formula & symmetry & system & functional & remark & ionisation energy [eV] \\
\hline
SrHfN$_2$ & P4/nmm, tetragonal & (001) face & r²SCAN+rVV10 & - & 2.7 \\
Pr2NBr2F & Ibam & (010) surface & r²SCAN+rVV10 & 4f levels left out & 6.2 \\
InSbS & C2/m, monoclinic & (100) face & r²SCAN+rVV10 & - & 5.4 \\
SiTe & Pnma, orthorhombic & (011) face & r²SCAN+D4 & - & 4.6 \\
YInN$_2$ & Pmma, orthorhombic & (100) face & DFT (r2SCAN) & - & 4.4 \\
K$_2$MnSe$_2$ & Ibam, orthorhombic & (010) face & DFT (r2SCAN) & - & 3.6 \\
Li$_3$Ba$_2$NbN$_4$ & C2/c, monoclinic & (10$\bar{1}$) face & DFT (r2SCAN) & - & 2.1 \\
Sc$_2$GeTe$_4$ & C2/m, monoclinic & (100) face & r²SCAN+rVV10 & - & 5.0 \\
CaO & P63/mmc & (0001) surface & r²SCAN+rVV10 & - & 4.6 \\
Ag2CdGeS4 & Pmn21 & (010) surface & DFT (r2SCAN) & - & 5.7 \\
K2PtC2 & P-3m1 & (10-10) surface & DFT (r2SCAN) & - & 1.9 \\
Ca$_3$N$_2$ & P$\bar{3}$m1, trigonal & (0001) face & DFT (r2SCAN) & - & 2.3 \\
zircon-type LuVO$_4$ & - & (100) face & r²SCAN+rVV10 & - & 7.7 \\
NiV2O6 & C2/c & (110) surface & r²SCAN+U & - & 8.6 \\
Ga$_2$Te$_3$ & Cc, monoclinic & (010) face & r²SCAN+rVV10 & - & 5.1 \\
Sc$_2$TiO$_5$ & Cmc2$_1$, orthorhombic & (110) face & DFT (r2SCAN) & - & 6.4 \\
double perovskite Sr2MgUO6 & - & (0 1 0) surface plane & DFT (r2SCAN) & - & 5.7 \\
Na$_2$SiO$_3$ & Cmc2$_1$, orthorhombic & (100) face & DFT (r2SCAN) & - & 4.8 \\
pyrite-type MgO$_2$ & - & (100) face & DFT (r2SCAN) & - & 5.9 \\
Cr$_3$BO$_6$ & Pnma, orthorhombic & (011) face & DFT (r2SCAN) & - & 4.9 \\
Ba$_3$ZnO$_4$ & R$\bar{3}$c, rhombohedral & (0001) face & DFT (r2SCAN) & - & 3.2 \\
Ag$_2$ZnMnO$_4$ & P2/c, monoclinic & (001) face & r²SCAN+U & - & 5.5 \\
ZrNbO$_4$ & C2/m, monoclinic & (010) face & DFT (r2SCAN) & - & 3.8 \\
Rb$_2$PdP$_2$ & Cmcm, orthorhombic & (010) face & DFT (r2SCAN) & - & 1.6 \\
Ba$_2$YF$_7$ & C2/c, monoclinic & (11$\bar{1}$) face & DFT (r2SCAN) & - & 7.5 \\
InAsF6 & R-3 & (02-21) surface & r²SCAN+rVV10 & - & 6.7 \\
RaMnPF & P4/nmm, tetragonal & (001) face, NSP calculation & DFT (r2SCAN) & - & 2.8 \\
SrSnTeO$_6$ & P312, trigonal & (0001) face & DFT (r2SCAN) & - & 4.9 \\
perovskite HoScO$_3$ & - & (121) face & DFT (r2SCAN) & 4f levels left out & 6.5 \\
CaFe2O4-type SrSc$_2$O$_4$ & - & (100) face & DFT (r2SCAN) & - & 3.5 \\
Ag2HgGeSe4 & I-42m & (001) surface & DFT (r2SCAN) & - & 5.2 \\
double perovskite La$_2$ZnTiO$_6$ & - & (111) face & DFT-PBEsol & - & 5.9 \\